First-principles data

| Crystal | Space group | Case | Functional | Remark | Result |
|---|---|---|---|---|---|
| wurtzite GaN with B on 2.08% of the cation sites | - | stress-free, one quasi-random Ga47BN48 cell, single domain | PBEsol | not checked against measurements | e33 0.73 C m⁻²; e31 -0.42 C m⁻²; e15 -0.28 C m⁻²; e31,f piezoelectric coefficient of a substrate-clamped film -0.60 C m⁻² |
| TiAl3 | I4/mmm | F trapped at a vacancy of Al, the lowest of the inequivalent Al sites, F next to 2 Ti and 2 Al, including the vacancy's formation, F taken from F2 gas, removed Al referred to the pure element | r2SCAN | not checked against measurements | solution energy without ZPE correction -0.68 eV; ZPE-corrected solution energy -0.67 eV |
| baddeleyite (ZrO2) | - | pair made of a missing oxygen atom and gallium substituting for zirconium, -1 charge state, on the oxygen site with 3 zirconium neighbors between 2.05 and 2.16 Å | r2SCAN | - | O Bader charge (one atom, 2.9 Å from the defect center) -1.31 e; O QTAIM charge (single atom, 3.0 Å from the defect centre, lower-valued of 2 site types there) -1.39 e; O QTAIM charge (single atom, 3.0 Å from the defect centre, higher-valued of 2 site types there) -1.31 e; mean Bader charge per atom for 2 O atoms lying 3.1 Å from the defect center -1.35 e; O Bader charge (one atom, 3.6 Å from the defect center) -1.36 e; O Bader charge (one atom, 3.7 Å from the defect center) -1.31 e |
| rutile cell of 8 TiO2 formula units in which tin replaces 1 of the titanium atoms | - | (110) thin film at an equibiaxial strain of -2%, C2/m phase, axes of the rutile prototype with a ≤ b | PBEsol on r²SCAN+rVV10 geometries | this method missed its lab check | clamped-ion permittivity ε_∞,a 6.60; high-frequency dielectric constant along b 6.60; optical dielectric constant along the c axis 7.78 |
| amorphous Ga2O3 | - | Ga atom (bonded to 4 O; 3.91 Å from the defect) at interstitial H (charge +1; as a hydroxyl; nearest metals Ga at 2.4 Å, Ga at 2.5 Å, Ga at 2.6 Å, Ga at 2.7 Å and Ga at 3.2 Å) | r2SCAN | not checked against measurements; a learned potential made the glass; without the cell's charged background, about 0.2 eV higher per unit of positive charge; with the core hole its sign may differ | ΔE_B(Ga 1s, initial state) with respect to the pristine-film Ga average 0.43 eV; change in the atom's initial-state Ga 1s binding energy on introducing the defect 0.08 eV |
| gas-phase electron-impact dissociative ionization SnH2(OH)2 + e⁻ → OH⁺ + SnH2(OH) + 2e⁻ | - | - | PBE0-D3(BJ)//ωB97X-D3(BJ) | not checked against measurements | thermodynamic threshold (T = 0 K) 16.75 eV |
| gas-phase ion-pair formation e⁻ + Ru(dmbd)(CO) → Ru(dmbd)⁻ + CO⁺ + e⁻ | - | dmbd: 2,3-dimethylbutadiene | B2GP-PLYP-D3(BJ)//ωB97X-D3(BJ) | not checked against measurements | thermodynamic threshold (T = 0 K) 16.13 eV |
| an isolated pair of neutral Al and Ti atoms | - | lowest electronic state found, positive if the Ti end is positive | scalar-relativistic r²SCAN | - | dipole moment at R = 0.15 Å -0.97 D; dipole moment at R = 0.2 Å -0.32 D; dipole moment at R = 0.25 Å 0.06 D; dipole moment at R = 0.3 Å -0.17 D; dipole moment at R = 0.35 Å 3.77 D; dipole moment at R = 0.4 Å 3.95 D |